Calculated properties

FeAgRb2Cl6 (Fm-3m) / r2SCAN+U+rVV10 / effective mass of electrons 1.80 m₀
C17H14S (P-1) / r2SCAN+rVV10 / effective mass of electrons 2.90 m₀
UIn2NaI6 (R3) / r2SCAN+U / effective mass of electrons 2.40 m₀
C14H10ClNO6 (P-1) / r2SCAN+rVV10 / effective mass of electrons 6.20 m₀